formula, space group, case, functional, result, observed
Mn2AuIn, P4/mmm, -, GGA-PBEsol, density ρ 10.77 g cm⁻³; mean nearest-neighbour (NN) spacing 2.735 Å; lattice parameter a 3.349 Å; average In-site bond length (14 nearest neighbors) 2.988 Å, -
W4S5Se3, Pm, Pm atomic arrangement with 18% mixed pairs, PBE+D3(BJ), density ρ 8.572 g cm⁻³; mean nearest-neighbour (NN) spacing 2.439 Å; lattice parameter a 5.536 Å; unit-cell parameter b 3.198 Å; c-axis length 12.39 Å; conventional unit cell angle β 90.02 °, -
In4PAs3, Amm2, -, GGA-PBE, density ρ 5.155 g cm⁻³; mean nearest-neighbour (NN) spacing 2.633 Å; lattice parameter a 4.333 Å; unit-cell parameter b 8.673 Å; c-axis length 12.26 Å; average In-site bond length (4 nearest neighbors) 2.655 Å, -
SiGe5N8, I-4, -, GGA-PBEsol, density ρ 5.434 g cm⁻³; mean nearest-neighbour (NN) spacing 1.806 Å; lattice parameter a 6.770 Å; c-axis length 6.711 Å; average Si-site bond length (4 nearest neighbors) 1.756 Å, -
hafnium disulfide, P63/mmc, -, PBE+D3(BJ), density ρ 6.279 g cm⁻³; mean nearest-neighbour (NN) spacing 2.560 Å; lattice parameter a 3.509 Å; c-axis length 12.03 Å; shortest distance between hafnium and a neighbouring atom 2.560 Å, "HfS2 (hexagonal, P-3m1): density 6.03 g/cm³ (theoretical density)"
RuCuHg2, P4/mmm, -, GGA-PBE, density ρ 13.86 g cm⁻³; mean nearest-neighbour (NN) spacing 2.805 Å; lattice parameter a 3.047 Å; c-axis length 7.300 Å; average Ru-site bond length (14 nearest neighbors) 3.027 Å, -
K2NCl, P-6m2, -, GGA-PBE, density ρ 1.756 g cm⁻³; mean nearest-neighbour (NN) spacing 2.649 Å; lattice parameter a 4.604 Å, -
chalcopyrite silver gallium sulfide, -, -, GGA-PBEsol, density ρ 4.796 g cm⁻³; mean nearest-neighbour (NN) spacing 2.340 Å; lattice parameter a 5.650 Å; c-axis length 10.49 Å; average S-site bond length (4 nearest neighbors) 2.394 Å, "density 4.72 g/cm³ (chalcopyrite, X-ray), a = 5.755, c = 10.28 Å (chalcopyrite, 298 K)"
GeSnO2, P4mm, -, rVV10, density ρ 5.518 g cm⁻³; mean nearest-neighbour (NN) spacing 2.161 Å; lattice parameter a 3.773 Å; c-axis length 4.721 Å; average Ge-site bond length (4 nearest neighbors) 2.133 Å, -
Zr2HfCN2, I4/mmm, -, GGA-PBEsol, density ρ 9.281 g cm⁻³; mean nearest-neighbour (NN) spacing 2.275 Å; lattice parameter a 3.229 Å; c-axis length 13.76 Å; average Zr-site bond length (6 nearest neighbors) 2.288 Å, -
NaLaSn2O6, Imm2, at 12 GPa, GGA-PBE, density ρ 6.657 g cm⁻³; mean nearest-neighbour (NN) spacing 2.091 Å; shortest distance between tin and a neighbouring atom 2.034 Å, -
Rb2AgPO4, P21/m, -, GGA-PBEsol, density ρ 4.749 g cm⁻³; mean nearest-neighbour (NN) spacing 1.966 Å; lattice parameter a 5.753 Å; unit-cell parameter b 5.801 Å; c-axis length 7.838 Å; conventional unit cell angle β 92.10 °, -